Calculations on Hf2CN4 [P-3m1] with Boltzmann equation in the hybrid HSE06 yield a relative weight of the Wigner coherence term in κ_lat at 300 K (BTE with the HSE06 hybrid functional) of 8.77 %, a lattice thermal conductivity anisotropy ratio κ_max/κ_min at 300 K (BTE, HSE06) of 1.00, a smallest eigenvalue of κ_lat (HSE06, phonon BTE, T = 300 K) of 3.30 W/m-K, a mean ratio of phonon linewidth to phonon frequency at 300 K from the Boltzmann equation with HSE06 force constants of 4.34 % and a directionally averaged HSE06 κ_L at 300 K of 3.31 W/m-K.
Calculations on BiLaSe [P4/nmm] (temperature: 300, grain: 20) with Boltzmann equation in PBEsol (remark: without scattering by electrons; metallic, and in good metals electrons carry most of the heat; the lattice part leaves out scattering by electrons, so may be too high) yield a directionally averaged lattice thermal conductivity κ_l at 300 K from the phonon BTE with PBEsol force constants of 4.74 W/m-K, a PBEsol Boltzmann-transport lattice thermal conductivity κ_l along the lowest-κ direction at 300 K of 1.81 W/m-K, a max/min anisotropy ratio of κ_lat at 300 K from Boltzmann transport calculations using the PBEsol functional of 3.43 and a mean phonon thermal conductivity κ_ph at 300 K and 20 nm grain size from the Boltzmann transport equation with PBEsol force constants of 2.41 W/m-K.
With r²SCAN+rVV10, we obtain for ZnLiPS4 [I-4] a κ_L along the highest-κ direction at 300 K (r2SCAN, BTE) of 5.74 W/m-K.
Calculations on the (211) surface plane of CrFeTeO6 [P4_2nm] with r²SCAN (remark: may be polar) yield an E_surf of 1.27 J m⁻².
Calculations on the (010) surface of YVFe11 [Imm2] with r²SCAN yield an E_surf of 2.26 J m⁻².
Calculations on HfNiF6 [R-3] with r²SCAN yield an atomic volume of 14.1 A^3/atom.
Calculations on the (010) surface plane of β-SeO2 with r²SCAN+rVV10 yield an E_surf of 0.44 J m⁻².
With Boltzmann equation in r²SCAN+rVV10, we obtain for RuAsP [P2/m] a fractional contribution of intermode tunnelling to κ_ph at T = 300 K from the phonon Boltzmann equation in r2SCAN of 0.00 %, a max-to-min anisotropy ratio of the phonon thermal conductivity at 300 K from r²SCAN BTE calculations of 1.69, a lowest principal lattice thermal conductivity at 300 K from the phonon Boltzmann equation with r2SCAN force constants of 21.75 W/m-K, an average relative linewidth ⟨Γ/ω⟩ at 300 K from the r2SCAN phonon Boltzmann equation of 0.40 % and an average lattice thermal conductivity at 300 K (r2SCAN+rVV10) of 29.91 W/m-K.
With r²SCAN+rVV10, we obtain for Cu5Pt7 [C2/m] a bulk modulus of 238 GPa.
With G₀W₀@r²SCAN (with r²SCAN's spin-orbit coupling added), we obtain for Sr2BiTaO6 [C2/m] a theoretical lowest direct energy gap at the G0W0 level including spin–orbit interaction of 3.39 eV and a theoretical energy difference between the lowest direct and fundamental quasiparticle gaps (G₀W₀ including spin–orbit coupling) of 0.19 eV.
With derived from AMSET without the carriers' screening of phonons (r²SCAN's bands fitted to HSE06's, with spin-orbit coupling), and from the phonons' Boltzmann equation (r²SCAN+rVV10), we obtain for Cd4Se3S [Pmn2_1] a peak p-type ZT at 600 K with the lattice thermal conductivity scaled from 300 K of 0.182.
With GGA-PBEsol, we obtain for Bi3GaS6 [Cmc21] (temperature: 300) a κ_L along the c axis at 300 K from the phonon BTE with PBEsol of 1.04 W/m-K.
Calculations on Ga2SeS [P-3m1] with r²SCAN+D4 yield a lowest optical phonon frequency at Γ of 19 cm-1, a frequency of the highest optical mode at the Γ point (LO–TO splitting included) of 343 cm-1 and a highest principal value of the static permittivity tensor ε(0) of 9.86.
With HSE06 with spin-orbit coupling where it matters, over all directions, we obtain for B20 RuSi a m_e* of 1.66 m₀.
Calculations on Mg2CdZnS4 [I-42m] with r²SCAN+rVV10 yield a formation energy from the elements of -1.25 eV/atom.
Calculations on Ag2GeS3 [Cmc2_1] with AMSET without the carriers' screening of phonons (r²SCAN's bands fitted to HSE06's, with spin-orbit coupling) yield a Fröhlich scattering fraction for electrons in the impurity-free crystal at 600 K of 92 %, an AMSET n-type PF_best/PF_worst at 600 K and the optimal doping for the best axis of 1.7, a (S²σ)_max along the best-performing axis (n-type, T = 600 K, AMSET) of 5.6 μW/(cm K²), an n-type electrical conductivity from AMSET at a carrier density of 10¹⁹ cm⁻³ and T = 600 K of 100 S/cm and an AMSET carrier mobility at an n-type doping level of 10¹⁹ cm⁻³ and T = 600 K of 63 cm² V⁻¹ s⁻¹.